HSE06 on r²SCAN geometries predicts that a Zn atom (bonded to 3 O; to 4 O without the defect; 2.53 Å from the defect) at an O vacancy with one H 2.3 Å away (charge -1; as H on metal; the missing O was bonded to 2 Ga and 1 Zn; the metals nearest to the vacant site are Ga at 1.6 Å, Ga at 1.8 Å, Zn at 2.5 Å, Zn at 2.9 Å and Zn at 3.3 Å) in amorphous GaZnO_x (Ga/Zn = 1/5) (remark: such values missed their lab check; a learned potential made the glass; metals trap two of the electrons, and in HSE06 such forms are almost never as stable as charge +1) has a nuclear quadrupole coupling constant C_Q of ⁶⁷Zn of 46.7 MHz.
r²SCAN+rVV10 + transition-state theory with a kT/h prefactor gives a silicon dangling bond back-bonded to three oxygen atoms near the interface of SiO2 with Si0.5Ge0.5(001) coherently strained to Si (3.6 Å into the amorphous SiO2 from interface 2, total charge 0, reaction: Si-Cl + H2O → Si-OH + HCl) (remark: one path at one site in one model; not checked against measurements) a base-10 logarithm of the reverse rate constant (s⁻¹) including zero-point energy at 125 °C of -4.9 and a base-10 logarithm of the reverse rate constant (s⁻¹) including zero-point energy at 400 °C of 2.6.
RPBE//r²SCAN+rVV10 gives the etch step (*Ge)GeF3 + H2O(g) → *GeH + GeF3(OH)(g) (H2O breaking the last Ge-Ge back bond; once the site has reacted with 2 F2) on Ge(110):F (1 F per top Ge) (1.36 nm² cell) (remark: not checked against measurements; may include the relief of strain in an etched pit; other bonds change too) an E(separated products) − E(separated reactants) of -1.32 eV, a reaction energy ΔEr (free reactants to adsorbed products, desorption excluded) of -0.76 eV and a desorption energy of the gas-phase product of -0.56 eV.
r²SCAN+rVV10 gives a bilayer of MoSiGeN4 (N-Ge-N-Mo-N-Si-N from the bottom) on WSi2N4 sliding from AbBcBbA BcCaCcB to AbBcBbA CaAbAaC stacking (sites lettered from the bottom, anions in capitals, strained to a common lattice) (remark: not checked against measurements) a unit-cell parameter of 2.917 Å, an equi-biaxial in-plane strain ε∥ in WSi2N4 of 0.76 %, a biaxial strain of the MoSiGeN4 (N-Ge-N-Mo-N-Si-N from the bottom) layer of -0.85 %, a magnitude of the dipole-induced potential step across an isolated MoSiGeN4 layer on this lattice of 0.576 V, an electrostatic potential step change (top − bottom, in vacuum) of -223.8 mV and an out-of-plane 2D switchable polarisation (magnitude of ΔPz/2) of 0.991 pC/m.
rev-vdW-DF2 predicts that HCOO on the (211) surface of rhodium precovered with 2.8 CH2CHCH2 species per nm² (1.07 nm² cell) has a smallest bond length between O of the adsorbate and Rh of the surface of 2.10 Å, a d(O–C) in the adsorbate of 1.26 Å and a d(C–H) in the adsorbate of 1.11 Å.
rev-vdW-DF2//r²SCAN+rVV10 gives the etch step (*Ge)2(*GeH)Si(OH) + HF(g) + HF(g) → (*Ge)2SiF(OH) + *GeH2 + HF(g) (HF breaking the Si-Ge dimer bond, with a second HF as the proton's relay) on Si0.5Ge0.5(100) with each Si–Ge dimer capped by OH at Si and H at Ge, alternating sides along the row (at the Si that starts bonded to O at 1.66, Ge at 2.39, Ge at 2.39 and Ge at 2.46 Å, whose 2.46 Å bond breaks, 1.22 nm² cell) (remark: r2SCAN+rVV10 missed its lab check on barriers; a higher saddle may lie on the way; one random arrangement of the alloy) an activation barrier relative to the adsorbed reactants of 1.46 eV, a relative TS energy (separated reactants = 0) of 0.12 eV and an activation energy of the reverse reaction starting from the adsorbed products of 1.79 eV.
a mean-field microkinetic model on r²SCAN+rVV10//rev-vdW-DF2 (worse than guessing on published processes) gives thermal Mo ALD on Mo(321) (MoO2(acac)2/purge/O3/purge) (doses: 10 Pa for 2 s then 100 Pa for 10 s, with 5 s purges, acac: acetylacetonate) (remark: this model missed its lab check; every site acts as a step edge in the model; the precursor already loosens a ligand as it lands; the model has no sink for the precursor's carbon, so any that stays limits growth; saturation is unsure, as dense layers rebuild the surface; no growth of Mo, with solid C favoured; that may be false, as this functional puts deposition too far uphill) a net Mo deposition per ALD cycle at 300 °C of 0.00 atoms/nm².
PBE0-D3(BJ) predicts that the gas-phase reaction InH2(SiH3) → InH(SiH3) + H (remark: not checked against measurements) has a molar reaction entropy Δ_rS_m at 298 K and 1 bar of 112 J/(mol K).
r²SCAN ΔSCF on r²SCAN+rVV10 geometries gives an N atom (in C10H31N5Ta, which has no bond to the surface; bonded to H, 2 C and Ta) of reacted Ta(NMe2)5 (turned into C10H31N5Ta (with H from the slab, with no bond to the surface)) on H_fcc/Ru(0001) at θ_H = 1 (coverage 0.99 per nm²) (remark: not checked against measurements; other products may be lower; the hole is probably overscreened in this small cell; a charge-transfer final state, so the main line may lie higher) a core-level N 1s binding-energy shift (relative to N bonded to 2 C and Ta in gaseous Ta(NMe2)5, a mean over 5 such atoms, after adding the adsorbate-free surface's work function) of 2.91 eV and a final-state (screening) part of the N 1s shift (relative to N bonded to 2 C and Ta in gaseous Ta(NMe2)5, a mean over 5 such atoms, after adding the adsorbate-free surface's work function) of -0.99 eV.
G0W0@ωB97X-D3(BJ)//ωB97X-D3(BJ) gives gaseous Ag(Me-amd) (name: (N,N'-dimethylacetamidinato)silver) (remark: not checked against measurements) an electron binding energy of occupied level 1, numbered downward from the highest with degenerate levels taken together of 7.0 eV, an electron binding energy of occupied level 2, numbered downward from the highest with degenerate levels taken together of 8.5 eV, an electron binding energy of occupied level 3, numbered downward from the highest with degenerate levels taken together of 9.2 eV, an electron binding energy of occupied level 4, numbered downward from the highest with degenerate levels taken together of 10.4 eV, an electron binding energy of occupied level 5, numbered downward from the highest with degenerate levels taken together of 11.6 eV and an electron binding energy of occupied level 6, numbered downward from the highest with degenerate levels taken together of 11.8 eV.
DFT-r2SCAN predicts that vacancy-mediated beryllium diffusion in nickel monoaluminide [Pm-3m] (on Ni's site, paired with a vacancy of Ni) (remark: not checked against measurements; an upper bound; activation energies built on it missed their lab check) has a migration barrier in all three dimensions of 2.61 eV and an energy of the highest solute–vacancy exchange transition state above the lowest-energy solute–vacancy pair of 1.40 eV.
r²SCAN+rVV10 predicts that ZrSSe (S-Zr-Se from the top) on PtSe2 in the AbC BcA stacking (sites lettered from the bottom, anions in capitals, strained to a common lattice) (remark: not checked against measurements) has a total energy relative to the AbC AbC-stacked bilayer of 21.53 meV per unit cell, an interlayer separation measured between the facing planes of atoms of 3.190 Å, a potential step (top vacuum minus bottom vacuum) of 42.1 mV, a wavenumber of the rigid-layer shear mode of 12.6 cm-1, an interlayer breathing mode frequency in the rigid-layer approximation of 29.7 cm-1 and an electron transfer between the layers (positive when the upper layer gains electrons) of 0.16 ×10¹² cm⁻².
DFT-PBEsol predicts that rutile TiO2 with 4 interstitial H and 1 Ti vacancy in 16 formula units (lowest arrangement found, stress-free, space group P1, the ideal rutile cell's axes a ≤ b) (remark: not checked against measurements; the rutile cell can't hold a distortion that may lower it) has a cell length a of 4.610 Å, a lattice parameter b of 4.620 Å, a cell length c of 2.940 Å, a V/f.u. of 31.31 Å³ and a maximum deviation of the cell angles from 90° of 0.5 degrees.
DFT-r2SCAN predicts that the (Mg_{Si}–V_{Si}) defect complex in 4H-carborundum (on the quasi-cubic site of Si and the quasi-cubic site of Si, net spin 0 μB at charge 0 and 1 μB at charge -1, in a metastable form at charge -1) (remark: the same atoms are lower as another defect; the spin is unsure; may be a broken-symmetry spin state; other motions may carry the capture; such barriers missed their lab check, and real ones can be far lower) has a non-radiative electron-capture barrier by Marcus theory, starting from charge state 0 of 0.79 eV.
ωB97M-V//ωB97X-D3(BJ) gives the gas-phase dissociation LaH(NEtMe)2⁻ → La(NEtMe)2 + H⁻ (remark: not checked against measurements) an E_diss at 0 K of 2.61 eV.
LAK on r²SCAN geometries predicts that an O atom (of a hydroxyl; neighbours In at 2.23 Å (which has 5 O), In at 2.27 Å (6 O), In at 2.42 Å (6 O); H at 0.993 Å; 0.99 Å from the defect) at interstitial H (charge -1; as a hydroxyl; nearest metals In at 2.6 Å, In at 2.7 Å, In at 2.7 Å, In at 2.8 Å and In at 2.9 Å) in amorphous In2O3 (remark: such values missed their lab check; a learned potential made the glass; it may ionize in a larger cell; metals trap two of the electrons, and in HSE06 such forms are almost never as stable as charge +1; includes a lasting rearrangement of the glass) has a ¹⁷O quadrupolar coupling constant C_Q of -4.16 MHz and a quadrupolar asymmetry of 0.10.